We ran r²SCAN with HSE06 band edges on Nd vacancy in BaNdGaO4 in P212121 (in the growth that favours it most) and found that its formation energy with Fermi level at valence band top (charge +3) is 2.88 eV, its formation energy with Fermi level at valence band top (charge +2) is 3.45 eV, its formation energy with Fermi level at valence band top (charge +1) is 4.43 eV, its formation energy with Fermi level at valence band top (charge 0) is 5.46 eV, its formation energy with Fermi level at valence band top (charge -2) is 7.85 eV and its formation energy with Fermi level at valence band top (charge -3) is 9.65 eV.

We ran HSE06 on a nearest-neighbor C_O–Si_Hf pair in monoclinic hafnia and found that its metastable transition level above valence band (0/-1) is 3.34 eV, its metastable transition level below conduction band (0/-1) is 2.35 eV, its metastable transition level above valence band (-1/-2) is 3.35 eV and its metastable transition level below conduction band (-1/-2) is 2.33 eV.